Calculated properties

Within DFT-HSE06, the (01-11) Ba₃SrTa₂O₉ surface [P-3m1] (top layer a half layer of BaO, then Ba, from the bulk band edges) is found to have an electron affinity of -0.37 eV.